| compound | space group | theory | result |
|---|---|---|---|
| orthorhombic F₄Fr₃Rb | Cmmm | r²SCAN shifted to the HSE06 gap | onset of direct absorption at 1 per μm 6.82 eV; calculated onset above band gap 0.54 eV; onset of direct absorption at 10 per μm 7.88 eV; direct absorption at 589 nm 0.00 per μm; efficiency of an ideal solar cell 0.5 μm thick by direct absorption 0.0 % |
| orthorhombic BiSnZr₆ | Amm2 | DFT-r2SCAN | elastic constant (C44) 41.1 GPa; elastic constant (C55) 28.3 GPa; elastic constant (C66) 59.5 GPa |
| rhombohedral CuRh₂Sn₄ | R3̄m | DFT-r2SCAN | reflectance (450 nm) 55 %; reflectance (550 nm) 52 %; reflectance (633 nm) 56 %; reflectance (650 nm) 56 % |
| monoclinic Al₃C₃Hf₄V₂ | C2/c | DFT-r2SCAN | nearest neighbours (V–C) 2.06 Å; nearest neighbours (Hf–C) 2.23 Å; nearest neighbours (Al–Al) 2.73 Å |
| cubic In₇Np | Fm3̄m | DFT-r2SCAN | electrons per atom (filled shells, In 5p) 1.7; band centre from the Fermi level (filled shells, In 5p) -3.34 eV |
| tetragonal IrPt₃Sc₂Si₄ | P4̄m2 | DFT-r2SCAN | states at Fermi level with spin-orbit coupling 0.39 per eV per atom; cohesive energy with spin-orbit coupling 5.88 eV/atom |
| tetragonal Ca₂PbSnTe₄ | I4/mmm | r²SCAN+rVV10 | electron effective mass 0.17 m_e |
| monoclinic MgNa₂O₆Rh₂ | C2/m | DFT-r2SCAN | mean Bader charge (Na) 0.88 e; mean Bader charge (Mg) 1.75 e; mean Bader charge (Rh) 1.56 e; mean Bader charge (O) -1.10 e |
| Ag2NiPdF6 | P-1 | r²SCAN+U | bulk modulus 58 GPa |
| monoclinic CoRh₂ | Cm | DFT-r2SCAN | volume 13.0 Å³/atom |
| monoclinic Br₆Cu₂NaPb | C2/c | r²SCAN+U+rVV10 | sizes of spin moments (with spin-orbit coupling, Cu) 0.26 μB |
| cubic AlO₆Sr₂U | Fm3̄m | DFT-HSE06 | calculated band gap 4.23 eV |